Relaxed structures from a DFT study of SiH3(NiPr2) adsorbed on bare Ti(0001)

They can include metastable forms and reference structures, such as a clean host or a free molecule. Learned potentials proposed many of the starting structures, and made any amorphous part.

A slab (C6H17NSiTi64, net moment 4.5 μB), relaxed in vdW-DF2 with the first 32 atoms held:
89
Lattice="11.8977 0 0 -5.9488 10.3037 0 0 0 28.448" pbc="T T F"
Ti 0 1.717 5.08
Ti 2.975 1.717 5.08
Ti 5.949 1.717 5.08
Ti 8.924 1.717 5.08
Ti -1.487 4.294 5.08
Ti 1.487 4.294 5.08
Ti 4.461 4.294 5.08
Ti 7.436 4.294 5.08
Ti -2.975 6.869 5.08
Ti 0 6.869 5.08
Ti 2.975 6.869 5.08
Ti 5.949 6.869 5.08
Ti -4.461 9.445 5.08
Ti -1.487 9.445 5.08
Ti 1.487 9.445 5.08
Ti 4.461 9.445 5.08
Ti 1.487 0.859 7.43
Ti 4.461 0.859 7.43
Ti 7.436 0.859 7.43
Ti 10.41 0.859 7.43
Ti 0 3.435 7.43
Ti 2.975 3.435 7.43
Ti 5.949 3.435 7.43
Ti 8.924 3.435 7.43
Ti -1.487 6.011 7.43
Ti 1.487 6.011 7.43
Ti 4.461 6.011 7.43
Ti 7.436 6.011 7.43
Ti -2.975 8.586 7.43
Ti 0 8.586 7.43
Ti 2.975 8.586 7.43
Ti 5.949 8.586 7.43
Ti -0.013 1.72 9.871
Ti 2.966 1.73 9.868
Ti 5.941 1.717 9.87
Ti 8.918 1.726 9.869
Ti -1.501 4.303 9.872
Ti 1.486 4.295 9.867
Ti 4.452 4.298 9.874
Ti 7.429 4.294 9.867
Ti -2.972 6.88 9.873
Ti -0.01 6.861 9.861
Ti 2.963 6.88 9.87
Ti 5.938 6.877 9.867
Ti -4.47 9.444 9.871
Ti -1.508 9.457 9.862
Ti 1.488 9.455 9.863
Ti 4.455 9.452 9.869
Ti 0 8.584 12.032
Ti 1.492 0.857 12.064
Ti 4.461 0.859 12.066
Ti 7.444 0.858 12.068
Ti 10.41 0.856 12.073
Ti 0.005 3.435 12.064
Ti 2.977 3.433 12.077
Ti 5.954 3.433 12.069
Ti 8.925 3.432 12.072
Ti -1.48 6.01 12.077
Ti 1.491 6.005 12.063
Ti 4.465 6.012 12.069
Ti 7.439 6.008 12.057
Ti -2.969 8.59 12.076
Ti 2.98 8.588 12.071
Ti 5.949 8.584 12.071
H -0.828 6.537 15.224
H -2.267 8.838 15.259
H -0.053 8.639 15.366
H 6.985 0.554 15.547
H 2.413 8.701 15.491
H -2.231 5.732 15.934
H -3.589 7.904 15.962
C -1.325 6.298 16.171
H 1.792 7.221 16.243
C -2.685 8.471 16.202
H 5.387 0.569 16.317
C 1.828 8.31 16.33
C 0.404 8.913 16.323
C 6.396 0.154 16.38
H -0.658 5.654 16.748
H -2.966 9.337 16.806
C -1.674 7.582 16.965
H 2.363 8.563 17.249
H 6.85 0.501 17.311
N -0.467 8.345 17.396
H -2.171 7.261 17.887
Si 0.021 8.249 19.064
H 0.714 6.984 19.439
H 0.946 9.363 19.367
H -1.194 8.343 19.908

A slab (C6H17NSiTi64, net moment 9.7 μB), relaxed in rev-vdW-DF2 with the first 32 atoms held:
89
Lattice="11.6682 0 0 -5.8341 10.1049 0 0 0 27.8992" pbc="T T F"
Ti 0 1.684 4.982
Ti 2.917 1.684 4.982
Ti 5.834 1.684 4.982
Ti 8.751 1.684 4.982
Ti -1.459 4.211 4.982
Ti 1.459 4.211 4.982
Ti 4.375 4.211 4.982
Ti 7.293 4.211 4.982
Ti -2.917 6.737 4.982
Ti 0 6.737 4.982
Ti 2.917 6.737 4.982
Ti 5.834 6.737 4.982
Ti -4.375 9.262 4.982
Ti -1.459 9.262 4.982
Ti 1.459 9.262 4.982
Ti 4.375 9.262 4.982
Ti 1.459 0.842 7.287
Ti 4.375 0.842 7.287
Ti 7.293 0.842 7.287
Ti 10.209 0.842 7.287
Ti 0 3.369 7.287
Ti 2.918 3.369 7.287
Ti 5.834 3.369 7.287
Ti 8.751 3.369 7.287
Ti -1.459 5.895 7.287
Ti 1.459 5.895 7.287
Ti 4.375 5.895 7.287
Ti 7.293 5.895 7.287
Ti -2.917 8.421 7.287
Ti 0 8.421 7.287
Ti 2.918 8.421 7.287
Ti 5.834 8.421 7.287
Ti -0.021 1.684 9.624
Ti 4.354 4.019 9.602
Ti 2.772 6.839 9.601
Ti 5.92 6.787 9.555
Ti -4.363 9.292 9.616
Ti 2.825 1.69 9.683
Ti 5.921 1.67 9.674
Ti 8.725 1.688 9.682
Ti -1.467 4.234 9.689
Ti 1.538 4.273 9.739
Ti 7.185 4.274 9.678
Ti -0.052 6.682 9.687
Ti 4.405 9.208 9.744
Ti -1.475 9.252 9.678
Ti 1.516 9.335 9.714
Ti -2.947 6.692 9.765
Ti 4.328 5.885 11.508
Ti 4.393 0.893 11.777
Ti 0.021 3.314 11.838
Ti 8.691 3.419 11.782
Ti 0.044 8.405 11.792
Ti 1.358 0.805 11.887
Ti 10.196 0.873 11.876
Ti 2.943 3.349 11.915
Ti 5.811 3.344 11.911
Ti -1.441 5.881 11.907
Ti 1.507 5.963 11.926
Ti 5.952 8.346 11.886
Ti -2.939 8.455 11.874
Ti 7.335 0.834 11.951
Ti 7.14 5.895 11.957
Ti 2.983 8.407 11.96
H -0.033 1.683 12.947
H 8.804 0.005 12.998
H -4.369 9.268 12.958
Si 4.754 6.578 13.692
H 3.196 8.288 14.895
H 7.608 6.717 15.007
N 4.851 7.113 15.323
H 5.061 9.834 15.371
H 6.118 4.645 15.499
C 3.833 8.086 15.782
H -4.393 8.251 15.84
C 7.262 7.158 15.958
C 4.459 9.419 16.195
C 5.858 6.652 16.304
H 9.505 0.039 16.446
C 5.832 5.129 16.448
H 2.452 6.569 16.503
H 4.828 4.775 16.721
H -3.687 6.874 16.741
C 2.921 7.497 16.86
H 2.125 8.213 17.111
H 5.107 9.306 17.078
H 6.546 4.8 17.218
H 5.571 7.09 17.274
H 3.474 7.274 17.786

A slab (C6H17NSiTi64, net moment 3 μB), relaxed in vdW-DF2 with the first 32 atoms held:
89
Lattice="11.8977 0 0 -5.9488 10.3037 0 0 0 28.448" pbc="T T F"
Ti 0 1.717 5.08
Ti 2.975 1.717 5.08
Ti 5.949 1.717 5.08
Ti 8.924 1.717 5.08
Ti -1.487 4.294 5.08
Ti 1.487 4.294 5.08
Ti 4.461 4.294 5.08
Ti 7.436 4.294 5.08
Ti -2.975 6.869 5.08
Ti 0 6.869 5.08
Ti 2.975 6.869 5.08
Ti 5.949 6.869 5.08
Ti -4.461 9.445 5.08
Ti -1.487 9.445 5.08
Ti 1.487 9.445 5.08
Ti 4.461 9.445 5.08
Ti 1.487 0.859 7.43
Ti 4.461 0.859 7.43
Ti 7.436 0.859 7.43
Ti 10.41 0.859 7.43
Ti 0 3.435 7.43
Ti 2.975 3.435 7.43
Ti 5.949 3.435 7.43
Ti 8.924 3.435 7.43
Ti -1.487 6.011 7.43
Ti 1.487 6.011 7.43
Ti 4.461 6.011 7.43
Ti 7.436 6.011 7.43
Ti -2.975 8.586 7.43
Ti 0 8.586 7.43
Ti 2.975 8.586 7.43
Ti 5.949 8.586 7.43
Ti -0.026 1.727 9.817
Ti 4.461 4.193 9.81
Ti 7.374 4.306 9.831
Ti 2.898 6.934 9.833
Ti 5.957 6.884 9.797
Ti -4.431 9.456 9.804
Ti -1.49 9.45 9.848
Ti 2.935 1.72 9.886
Ti 6.006 1.723 9.861
Ti 8.922 1.717 9.862
Ti -1.513 4.344 9.879
Ti 1.533 4.324 9.9
Ti -0.03 6.842 9.867
Ti -2.988 6.915 9.923
Ti 4.487 9.435 9.932
Ti 1.541 9.48 9.895
Ti 4.364 5.955 11.934
Ti 4.514 0.879 12.037
Ti 8.89 3.461 12.021
Ti 0.024 8.591 12.032
Ti 1.378 0.837 12.107
Ti 7.473 0.84 12.14
Ti 10.405 0.912 12.137
Ti -0.003 3.391 12.077
Ti 2.977 3.425 12.099
Ti 5.934 3.437 12.116
Ti -1.479 6.026 12.117
Ti 1.473 6.035 12.111
Ti 7.392 5.98 12.088
Ti 6.101 8.535 12.112
Ti -2.949 8.691 12.132
Ti 3.033 8.581 12.165
H 8.961 0.004 13.206
H -0.021 1.728 13.187
H -4.442 9.506 13.181
Si 5.655 6.724 13.957
H 3.565 7.512 15.416
H -3.59 7.623 15.465
H 7.652 5.072 15.596
N 5.555 6.966 15.677
C 4.244 7.401 16.268
H 4.727 9.527 16.255
C -4.07 7.76 16.438
H -4.447 8.783 16.486
C 7.207 5.286 16.573
C 6.686 6.739 16.637
H 6.397 4.573 16.741
H 3.531 5.376 16.65
C 4.345 8.78 16.955
C 3.634 6.321 17.189
H -3.308 7.631 17.212
H 7.977 5.126 17.333
H 3.356 9.1 17.293
H 2.643 6.635 17.526
H 6.278 6.895 17.639
H 5.003 8.754 17.827
H 4.247 6.148 18.077
